the gas-phase dissociative ionization e⁻ + Ni(iPr-amd) → Ni + iPr-amd⁺ (rearranged) + 2 e⁻ (iPr-amd: N,N'-diisopropylacetamidinato) was studied in r2SCAN-D4//ωB97X-D3(BJ) (remark: not checked against measurements; an electronic state is unsure), where its thermochemical threshold energy at 0 K equals 8.89 eV. Within B2GP-PLYP-D3(BJ)//ωB97X-D3(BJ), the gas-phase dissociative electron attachment e⁻ + EtCOMe → CH3CH2CO⁻ + CH3 (parent molecule: 2-butanone) (remark: not checked against measurements) is found to have a thermochemical threshold energy at 0 K of 3.18 eV. Within B2GP-PLYP-D3(BJ)//ωB97X-D3(BJ), the gas-phase dissociative ionization e⁻ + Zr(NMe2)4 → Zr(NMe2)3⁺ + NMe2 + 2 e⁻ (remark: not checked against measurements) is found to have a thermochemical threshold energy at 0 K of 8.94 eV. Within B2GP-PLYP-D3(BJ)//ωB97X-D3(BJ), the gas-phase ion-pair formation e⁻ + MoO(Me-amd)2 → Mo(Me-amd)2⁺ + O⁻ + e⁻ (Me-amd: N,N'-dimethylacetamidinato) (remark: not checked against measurements) is found to have a thermochemical threshold energy at 0 K of 11.24 eV. the gas-phase dissociative ionization e⁻ + SiH2Ph → SiH2⁺ + Ph + 2 e⁻ was studied in ωB97M-V//ωB97X-D3(BJ) (remark: not checked against measurements), where its thermochemical threshold energy at 0 K equals 12.20 eV. Within CCSD(T)//ωB97X-D3(BJ), the gas-phase ion-pair formation e⁻ + ZnH(SH) → ZnH⁺ + SH⁻ + e⁻ (remark: not checked against measurements) is found to have a thermochemical threshold energy at 0 K of 9.31 eV. the gas-phase electron-impact dissociative ionization e + BCl₂(OSiH₃) → BCl₂⁺ + SiH₃O + 2e was studied in CCSD(T)//ωB97X-D3(BJ) (remark: not checked against measurements), where its thermochemical threshold energy at 0 K equals 13.80 eV. Within PBE0-D3(BJ)//ωB97X-D3(BJ), NCO⁻ formation from ScCl₂(NCO) by gas-phase DEA with loss of neutral ScCl₂ (remark: not checked against measurements) is found to have a thermochemical threshold energy at 0 K of 1.85 eV.